the gas-phase dissociation TaCl4(Me-amd)⁺ → TaCl3(Me-amd) + Cl⁺, Me-amd: N,N'-dimethylacetamidinato by ωB97M-V//ωB97X-D3(BJ) (remark: not checked against measurements) -> ΔE of dissociation at 0 K 8.50 eV
fluorinated m-HfO2(001) with 7.6 bridging F/nm², C atom (in C6H15O3Si; bonded to 2 H, O and C; one of 3 alike) of reacted Si(OEt)4 (split into C6H15O3Si (on Hf and O) and C2H5O (on Hf)), coverage 0.95 per nm² by r2SCAN+rVV10 (remark: one of several forms of this termination; the surface is metastable, as it has a lower form; other products may be lower) -> C–H bond length 1.09 Å, C–O bond length 1.43 Å, C–C bond length 1.51 Å, height relative to the topmost heavy atom of the surface before adsorption 2.4 Å
reaction dmap* + HI* → Hdmap* + I* on Cu(111), Hdmap: 1-dimethylamino-2-propanol, dmap: 1-dimethylamino-2-propoxide by rev-vdW-DF2 (remark: a lower path, on which other bonds change too, may exist) -> breaking I-H bond distance at the TS 1.65 Å, d_TS(O-H), forming bond 2.92 Å, TS imaginary mode frequency with a frozen slab (absolute value) 142 cm⁻¹, q_ads(TS), net Bader charge -0.50 e, ZPE correction to the forward barrier -0.03 eV
a-SiO2 surface at a coverage of 4.1 OH/nm², band of the rock of CH3 bonded to C (mixed with the N-C stretch of CH2 bonded to C and N; C-C stretch of CH3 bonded to C; the 3rd highest in wavenumber of 4 such; one mode per cell) at the reacting site after the step O-H* + Hf(NEtMe)4 → O-Hf(NEtMe)3* + HNEtMe, 1.5 nm² cell by rev-vdW-DF2 (remark: such values missed their lab check in r2SCAN+rVV10; one small patch, and a learned potential made the glass; the product may have lower forms) -> harmonic frequency 871 cm⁻¹
AlN in the P63mc structure containing 6.7×10²⁰ silicon impurities per cubic centimeter on 1.39% of the aluminum lattice positions, periodic array of neutral dopants, at the undoped r2SCAN lattice, site symmetry m, no spin-orbit coupling by LAK on r2SCAN geometries (remark: not checked against measurements; another form is close in energy, and other methods may prefer it) -> host-core-aligned shift of the valence band maximum (VBM) with doping -0.010 eV, remaining spectral weight at the top of the valence band 98 %, atom-projected weight of Si at the valence band edge E_V 0.1 %, energy of the minority-spin valence band edge relative to the majority-spin edge 0.004 eV, ΔE_CBM (doped minus undoped, host cores aligned) -0.003 eV, retained spectral weight at the conduction band minimum (CBM) 89 %
ruthenium (Ru) (space group P63/mmc), interstitial O paired with Mg substituting for Ru, 96-site supercell, 3.91 Å apart, sharing 1 host neighbour, O beside 4 Ru by r²SCAN -> V_rel(pair) − ΣV_rel(isolated defects) -0.4 Å^3, largest shift in position of any host atom 0.37 Å, Bader charge on Mg 1.53 e, minimum Mg-Ru distance 2.57 Å, displacement of Mg from the ideal lattice site 0.06 Å, Bader charge on O -0.96 e
C (space group Fd-3m), Ca on C's site, charge +2, 2 unpaired electrons, no free-carrier scattering, 1e20 defects/cm³ by HSE06 (partly with r2SCAN force constants) + T-matrix and Boltzmann transport (remark: the same calculation in r2SCAN missed its lab check on dopants that give free carriers; leaves out scattering by the defect's spin or reorientation; rough, as its spin state depends on the k-points) -> mode-averaged phonon scattering rate at 4 THz due solely to defect-induced mass disorder 0.25 ns⁻¹, mode-averaged phonon scattering rate at 6 THz due solely to defect-induced mass disorder 1.6 ns⁻¹, mode-averaged phonon scattering rate at 8 THz due solely to defect-induced mass disorder 7.5 ns⁻¹, mode-averaged phonon scattering rate at 12 THz due solely to defect-induced mass disorder 140 ns⁻¹, mode-averaged phonon scattering rate at 16 THz due solely to defect-induced mass disorder 130 ns⁻¹, mode-averaged phonon scattering rate at 24 THz due solely to defect-induced mass disorder 69 ns⁻¹
TiO2 (rutile, P4₂/mnm, clean (110) surface), ligand transfer O* + BBr3 → O-BBr2* + Br*, which hands Br to a top Ti atom (originally bonded to 5 O), 1.15 nm² cell by r2SCAN+rVV10 (remark: sensitive to the slab's thickness) -> length of the newly formed Br-Ti bond in the product 2.37 Å, length of the newly formed B-O bond in the product 1.32 Å
alpha-alumina (space group R-3c), C–Ge complex (CO–GeAl), charge 0, spin 1/2, about C1 symmetry by r2SCAN on HSE06 geometries -> total net spin on aluminum atoms 0.07 electrons, total net spin on carbon atoms 0.74 electrons, total net spin on germanium atoms 0.01 electrons, total net spin on oxygen atoms 0.18 electrons
bare β-Ga2O3(010), O atom (bonded to H and C; donating an H bond to O) of intact adsorbed acetylacetone (enol), coverage 0.73 per nm² by r2SCAN ΔSCF on r2SCAN+rVV10 geometries (remark: its lab check passed, but had no case like this; the surface is metastable, as it has a lower form; at best metastable, as a reacted form is lower; a bond of the surface opens) -> BE(O 1s) relative to E_vac of the surface prior to adsorption (single-line experimental calibration) 537.37 eV, O 1s relative binding energy (substrate line set to zero) 1.03 eV, initial-state O 1s chemical shift referenced to the substrate signal -0.32 eV, final-state (screening) contribution to the O 1s binding energy shift from the substrate line 1.35 eV
bare Ir(111) surface, band of the rock of CH3 bonded to Si (the highest in wavenumber of 3 such; 3 modes per cell) at the reacting site after the step SiHMe3 → SiMe3* + H*, 1.0 nm² cell by GGA-PBEsol (remark: not checked against measurements; the product may have lower forms) -> infrared band strength per cell for out-of-plane polarisation 65 km/mol
GB diffusion of Al in bcc Mo (along the Σ5(310)[001] STGB) by RPBE (remark: the same calculation in r2SCAN missed its lab check) -> total activation energy for diffusion along [001] 2.54 eV, total activation energy for diffusion along [1-30] 2.54 eV, change in diffusion activation energy from bulk to boundary (direction of lowest activation energy) -1.44 eV, activation energy in the easiest direction minus the bulk value, plus the segregation energy -1.56 eV
Zr(CH3O)(MeCp)2(CH3) adsorbed on Si-terminated ZrSi2(021) (axes c < a < b) by detailed balance with unit sticking on r2SCAN+rVV10//rev-vdW-DF2 (remark: the same calculation in rev-vdW-DF2 missed its lab check on binding energies) -> log10 of the desorption rate constant in s⁻¹ at 200 °C 3.0, log10 of the desorption rate constant in s⁻¹ at 300 °C 5.8, log10 of the desorption rate constant in s⁻¹ at 400 °C 7.8
reaction SiCl* + H* → HCl* + Si* on Ni/Si-terminated NiSi(010) (axes b < a < c) by RPBE//rev-vdW-DF2 (remark: only an estimate, as no saddle converged) -> barrier height from the separately adsorbed reactants 1.62 eV
amorphous InGaZnO4 generated with a cooling rate of 3 K/ps, O atom (neighbours Ga at 1.90 Å (which has 4 O), Zn at 1.95 Å (4 O), In at 2.18 Å (5 O), In at 2.36 Å (6 O); 2.63 Å from the defect) at an O vacancy (charge 0; the missing O was bonded to 1 In, 1 Ga and 2 Zn; nearest metals Ga at 1.5 Å, Zn at 1.5 Å, In at 2.2 Å, Zn at 2.5 Å and Zn at 3.6 Å) by LAK with a full core hole on r2SCAN geometries (remark: such values missed their lab check; a learned potential made the glass) -> O K-edge NEXAFS onset shift referenced to the same atom without the defect -0.33 eV, shift in the center of gravity of the O K-edge absorption relative to the same atom without the defect -0.17 eV
reaction Hf(N(CH3)2)4(NH3)* → Hf(N(CH3)2)3(NH3)* + N(CH3)2* on Hf/N-terminated HfN(100) by rev-vdW-DF2 -> breaking Hf-N bond distance at the TS 3.75 Å, TS imaginary mode frequency with a frozen slab (absolute value) 152 cm⁻¹, q_ads(TS), net Bader charge -0.81 e, ZPE correction to the forward barrier -0.10 eV
gallium arsenide (GaAs), Mg–O complex (MgGa–OAs), charge 0, Cs symmetry, local vibrational mode: the 2nd highest of 4 by r²SCAN -> harmonic vibrational frequency 452 cm⁻¹, harmonic frequency calculated in the 64-atom host supercell with one k-point 450 cm⁻¹, harmonic LVM frequency with the defect's ¹⁶O replaced by ¹⁸O 428 cm⁻¹
unpassivated germanium (100) in the p(2×2) tilted-dimer structure, surface Ge atom (bonded to 4 Ge, and to Zr of the adsorbate; 1.7 Å below the adsorbate-free surface's top heavy atom) beside the adsorbed product of the step ZrCl4 → ZrCl3* + Cl*, coverage 0.78 per nm² by r2SCAN+rVV10 (remark: the product may have lower forms) -> Ge-Ge bond length (min) 2.43 Å, longest Ge-Ge bond distance 2.54 Å, substrate–adsorbate bond distance d(Ge–Zr) 3.23 Å
RuCl2(CO)3 adsorbed on Al-terminated RuAl(100) precovered with 3.7 C2H5 per nm², 1.07 nm² cell by optB88-vdW//rev-vdW-DF2 (remark: the same calculation in rev-vdW-DF2 missed its lab check on clean surfaces; the layer rearranges into a higher form than its reference, and a lower one may exist) -> E_ad (negative = bound) -3.73 eV
ordered Hf0.5Zr0.5O2 (space group Pc), S at the O position (SO), on the O site with 2 Hf + 1 Zr neighbours at a mean 2.11 Å, net spin 0 μB at charge +4 and 1 μB at charge +3, in a metastable form at charge +4 by HSE (remark: it has rearranged away from the named sites; one charge is never the lowest (negative U)) -> ΔQ (+4/+3) 3.69 amu^½ Å, largest atom displacement on changing charge state, +4/+3 0.26 Å
2H-WSe2 (P63/mmc) with Br on 2.08% of the Se sites (6.7×10²⁰ cm⁻³), bulk layered crystal, periodic array of neutral dopants, at the undoped r2SCAN+rVV10 lattice by r2SCAN+rVV10 (remark: not checked against measurements; rough, as the carriers share unlike valleys) -> mean stress-free linear lattice strain -0.063 %, c-axis lattice strain upon cell relaxation -0.053 %, stress-free strain perpendicular to c -0.068 %, fractional lattice constant change divided by dopant number density -0.94 Å^3, theoretical ΔE_g from dopant-induced strain only -0.002 eV
silicon (Si) (space group Fd-3m), Tl_Si at the perfect screw dislocation, Burgers vector 1/2⟨110⟩, line along ⟨110⟩, core structure: glide set, reconstructed with a double period, one defect per 15.4 Å of line by r²SCAN -> distance between Tl and its closest neighboring atom at the core, charge -1 2.54 Å, Löwdin charge on Tl at the dislocation core in charge state -1 -0.18 e, distance from the dislocation core center to the most stable site, q = -1 0.9 Å, percentage excess in Voronoi volume, in the pristine core, at its preferred site in charge state -1 4.7 %
divanadium nitride (V2N) (space group P-31m), C bound to the N vacancy, the lowest of the inequivalent N sites, C next to 6 V, including the vacancy's formation, C taken from diamond, removed N referred to the pure element by RPBE on rescaled r2SCAN geometries (remark: not checked against measurements) -> solution energy without ZPE correction 0.83 eV
reaction of SiF3(OAl(OH)2(H2O)) with HF in water to yield SiF4 and Al(OH)3(H2O), undissociated molecules at 1 mol/L in pure water, no explicit solvent by r2SCAN-D4/SMD//B3LYP-D4 (remark: checked against only a few measurements; the continuum hydrates HF too weakly) -> Δ_rG(25 °C) 12.5 kJ/mol